thermal ALD of CoSi2 on Si-terminated CoSi2(111) from Co(Me-amd)2, then SiH3N(CH3)2, doses: 10 Pa for 2 s then 100 Pa for 10 s, with 5 s purges, Me-amd: N,N'-dimethylacetamidinate by a mean-field microkinetic model on r²SCAN+rVV10//rev-vdW-DF2 (worse than guessing on published processes) (remark: this model missed its lab check; growth from the precursor alone may be false; the precursor already loosens a ligand as it lands; the model has no sink for the precursor's carbon, so any that stays limits growth; the precursor may be bound too weakly, as this method favours another spin; unlimited, CVD-like growth from an endless supply of gas, off the film's composition, with solid C favoured) -> net Co GPC at 200 °C 3.7 atoms/nm², net Si GPC at 200 °C 3.7 atoms/nm²
CoSi-on-CoSi(100) thermal ALD (Co/Si-terminated starting surface, Co(CO)3(NO) pulse then SiH2I2 pulse), doses: 10 Pa for 2 s then 100 Pa for 10 s, with 5 s purges by a mean-field microkinetic model on rev-vdW-DF2 (worse than guessing on published processes) (remark: this model missed its lab check; growth from the precursor alone may be false; the model has no sink for the precursor's carbon, so any that stays limits growth; some by-products' volatility is assumed; saturation is unsure, as dense layers rebuild the surface; no growth of CoSi, with solid Si3N4 favoured; that may be false, as this functional puts deposition too far uphill) -> net Co GPC at 100 °C 0.00 atoms/nm², net Si GPC at 100 °C 0.00 atoms/nm²